* amorphous mixed oxide of indium, gallium and zinc in the atomic proportions 1:1:4, O atom (of those within 4 Å) whose 1s level changes most at an O vacancy holding one H (charge +1): HSE06 ΔSCF on r²SCAN geometries (remark: not checked against measurements; a learned potential made the glass; some sites include a lasting rearrangement of the glass) scatter (1σ) of the core-level O 1s binding-energy shift (over 12 sites) 0.43 eV
* amorphous mixed oxide of indium, gallium and zinc in the atomic proportions 1:3:6, O atom (of those within 4 Å) whose 1s level changes most at an O vacancy holding one H (charge +1): r²SCAN ΔSCF (remark: not checked against measurements; a learned potential made the glass; some sites include a lasting rearrangement of the glass) scatter (1σ) of the core-level O 1s binding-energy shift (over 12 sites) 0.42 eV
* amorphous InGaZnO₄ generated with a cooling rate of 270 K/ps, hydroxyl's O at interstitial H (charge +1): r²SCAN ΔSCF (remark: a learned potential made the glass; some sites include a lasting rearrangement of the glass) scatter (1σ) of the core-level O 1s binding-energy shift (over 32 sites) 0.48 eV
* a-InGaO (In:Ga = 1:5), O atom (of those within 4 Å) whose 1s level changes most at an O vacancy (charge +2): r²SCAN ΔSCF (remark: not checked against measurements; a learned potential made the glass; some sites aren't minima in HSE06; some sites include a lasting rearrangement of the glass) scatter (1σ) of the core-level O 1s binding-energy shift (over 8 sites) 0.70 eV
* a-InZnO (In:Zn = 5:1), O atom (of those within 4 Å) whose 1s level changes most at an O vacancy (charge +2): LAK ΔSCF on r²SCAN geometries (remark: not checked against measurements; a learned potential made the glass; some sites aren't minima in HSE06; some sites include a lasting rearrangement of the glass) scatter (1σ) of the core-level O 1s binding-energy shift (over 8 sites) 0.31 eV
* amorphous Ga₂O₃ (a-Ga₂O₃), O atom (of those within 4 Å) whose 1s level changes most at an O vacancy holding one H (charge -1; with two electrons trapped on metals): LAK ΔSCF on r²SCAN geometries (remark: not checked against measurements; a learned potential made the glass; some sites include a lasting rearrangement of the glass; most sites are probably less stable than at charge +1) scatter (1σ) of the core-level O 1s binding-energy shift (over 12 sites) 0.58 eV
* amorphous In-Ga-Zn oxide (In:Ga:Zn = 3:2:1), O atom (of those within 4 Å) whose 1s level changes most at interstitial H (charge -1): r²SCAN ΔSCF (remark: not checked against measurements; a learned potential made the glass; some sites aren't minima in HSE06; some sites include a lasting rearrangement of the glass; most sites probably have a lower form) scatter (1σ) of the core-level O 1s binding-energy shift (over 7 sites) 0.50 eV
* a-GaZnO (Ga:Zn = 1:5), O atom (of those within 4 Å) whose 1s level changes most at an O vacancy (charge +2): r²SCAN ΔSCF (remark: not checked against measurements; a learned potential made the glass; some sites include a lasting rearrangement of the glass) scatter (1σ) of the core-level O 1s binding-energy shift (over 8 sites) 0.64 eV
* amorphous mixed oxide of indium, gallium and zinc in the atomic proportions 1:4:1, O atom (of those within 4 Å) whose 1s level changes most at interstitial H (charge -1): HSE06 ΔSCF on r²SCAN geometries (remark: not checked against measurements; a learned potential made the glass; some sites include a lasting rearrangement of the glass; most sites probably have a lower form) scatter (1σ) of the core-level O 1s binding-energy shift (over 8 sites) 0.52 eV
* amorphous In-Ga-Zn oxide (In:Ga:Zn = 3:1:1), hydroxyl's O at interstitial H (charge -1; with two electrons trapped on metals): r²SCAN ΔSCF (remark: a learned potential made the glass; most sites may ionize in a larger cell; most sites include a lasting rearrangement of the glass; most sites are probably less stable than at charge +1) scatter (1σ) of the core-level O 1s binding-energy shift (over 15 sites) 0.37 eV
* amorphous mixed oxide of indium, gallium and zinc in the atomic proportions 1:3:2, O atom (of those within 4 Å) whose 1s level changes most at interstitial H (charge -1): LAK ΔSCF on r²SCAN geometries (remark: not checked against measurements; a learned potential made the glass; some sites aren't minima in HSE06; some sites include a lasting rearrangement of the glass; most sites probably have a lower form) scatter (1σ) of the core-level O 1s binding-energy shift (over 20 sites) 0.40 eV
* amorphous In-Ga-Zn oxide (In:Ga:Zn = 3:1:2), hydroxyl's O at interstitial H (charge -1; with two electrons trapped on metals): LAK ΔSCF on r²SCAN geometries (remark: a learned potential made the glass; most sites may ionize in a larger cell; some sites aren't minima in HSE06; some sites include a lasting rearrangement of the glass; most sites are probably less stable than at charge +1) scatter (1σ) of the core-level O 1s binding-energy shift (over 20 sites) 0.51 eV
* a-InGaO (In:Ga = 2:1), O atom (of those within 4 Å) whose 1s level changes most at an O vacancy (charge +2): r²SCAN ΔSCF (remark: not checked against measurements; a learned potential made the glass; some sites aren't minima in HSE06; some sites include a lasting rearrangement of the glass) scatter (1σ) of the core-level O 1s binding-energy shift (over 7 sites) 0.37 eV
* amorphous In-Ga-Zn oxide (In:Ga:Zn = 4:2:3), O atom (of those within 4 Å) whose 1s level changes most at an O vacancy holding one H (charge +1): LAK ΔSCF on r²SCAN geometries (remark: not checked against measurements; a learned potential made the glass; some sites include a lasting rearrangement of the glass) scatter (1σ) of the core-level O 1s binding-energy shift (over 18 sites) 0.35 eV
* amorphous Ga-Zn oxide (Ga:Zn = 5:1), hydroxyl's O at interstitial H (charge +1): LAK ΔSCF on r²SCAN geometries (remark: a learned potential made the glass; some sites include a lasting rearrangement of the glass) scatter (1σ) of the core-level O 1s binding-energy shift (over 8 sites) 0.33 eV
* a-InZnO (In:Zn = 1:1), hydroxyl's O at interstitial H (charge +1): LAK ΔSCF on r²SCAN geometries (remark: a learned potential made the glass; some sites aren't minima in HSE06; most sites include a lasting rearrangement of the glass) scatter (1σ) of the core-level O 1s binding-energy shift (over 15 sites) 0.50 eV
* amorphous mixed oxide of indium, gallium and zinc in the atomic proportions 5:1:6, O atom (of those within 4 Å) whose 1s level changes most at an O vacancy holding one H (charge +1): LAK ΔSCF on r²SCAN geometries (remark: not checked against measurements; a learned potential made the glass; some sites include a lasting rearrangement of the glass) scatter (1σ) of the core-level O 1s binding-energy shift (over 12 sites) 0.34 eV